Computed values

According to rev-vdW-DF2, the CNC(CH₃)(O)NC adsorbate on Ni(111) has a shortest C-Ni distance (adsorbate C, surface Ni) of 1.86 angstrom, a shortest O-Ni distance (adsorbate O, surface Ni) of 1.88 angstrom, a maximum C-N bond length within the adsorbate of 1.53 angstrom, a C–C bond distance in the adsorbate of 1.51 angstrom and an adsorbate C–O bond length of 1.35 angstrom. At the transition-state theory on optB88-vdW//r2SCAN+rVV10 level, Mo(CO)6 adsorbed on a full inhibitor layer of acetylacetone (enol) (bound by Hacac + OH* → C5H7O2* + H2O; 3.6 per nm²), less one molecule per cell, on amorphous Al<sub>2</sub>O<sub>3</sub> film surface with an areal OH density of 7.2/nm² (cell footprint 1.11 nm²) (remark: not checked against measurements; one patch of a glass that a learned potential made; the slab has a lower form; with estimated vibrations) shows an Arrhenius activation energy for molecular desorption (250 °C) of 0.54 eV, a log10[k<sub>des</sub>,mol (s⁻¹)] at 150 °C of 10.0, a log10[k<sub>des</sub>,mol (s⁻¹)] at 250 °C of 11.2 and a log10[k<sub>des</sub>,mol (s⁻¹)] at 350 °C of 12.0.